At the r²SCAN level, MgHg3As16 [P1] (temperature: 600, carriers: electrons, doping: 19) shows a μ_e (AMSET, 600 K, second-best axis) of 36 cm² V⁻¹ s⁻¹, a fraction of electron scattering due to polar phonons in the pure crystal at 600 K of 94 %, an intrinsic electron–polar-phonon scattering rate at 600 K of 77.3 per ps, a μ_e (n = 10¹⁹ cm⁻³, 600 K, AMSET) of 34 cm² V⁻¹ s⁻¹, an AMSET n-type conductivity at 600 K for n = 10¹⁹ cm⁻³ of 54 S/cm and a maximum n-type power factor along the best axis at 600 K (AMSET) of 16.5 μW/(cm K²).